CaCu2As2 (Cmme), Zn atom occupying a Cu lattice site (5-fold site), 1 in 12 by DFT-HSE06 => substitution energy 0.13 eV
Nb3AsTe3 (P6_3/m), I atom occupying a Te lattice site, 1 in 18 by DFT-r2SCAN => density of states within about 0.4 eV of the Fermi level 0.418 states/eV per atom
NaBa2Ta3O9 (P-3m1), neutral Ta self-interstitial, 30-atom cell, from the pure elements by SevenNet-0 (machine-learned potential) => formation energy 6.02 eV
Ti5GeSi2 (Fmmm), As atom occupying a Si lattice site, 1 in 8 by r2SCAN-L (remark: doubtful: it includes the strain energy of another functional's geometry) => substitution energy -0.43 eV